Simulation summary

bare m-HfO2(001) surface, surface Hf atom (bonded to 6 O; 0.8 Å below the adsorbate-free surface's top heavy atom) beside intact adsorbed CHF3, coverage 0.95 per nm² | r²SCAN ΔSCF on r²SCAN+rVV10 geometries (remark: its lab check passed, but had no case like this; the surface is metastable, as it has a lower form; its calibration, in a metal, may not carry over; a bond of the surface opens; less sure for a transition metal in a compound) | Hf 4f7/2 BE (vs. E_vac of the adsorbate-free surface, one-point calibration to experiment): 21.91 eV